DFT results

Compound & Space group & Theory & Volume [Å3/atom] \\
\hline
K2MgTiTe4 & I-42m & vdW-DF2 & 36.6 \\